First-principles data

transition-state theory on optB88-vdW//r2SCAN+rVV10 run on bare W(110), reaction Hf(MeCp)2Me(OMe) → C14H19HfO* + H* (by C-H scission; Hf(MeCp)2Me(OMe) = methoxo(methyl)bis(methylcyclopentadienyl)hafnium) at a full inhibitor layer of 3-hexyne (bound by hexyne → C6H9* + ½ H2; 3.4 per nm²), 1.48 nm² cell, gas at 10 Pa (remark: not checked against measurements; a product has no bond to the surface, and might desorb; with estimated vibrations) finished: common logarithm of the rate coefficient for the reverse process (per second) at 250 °C = 4.7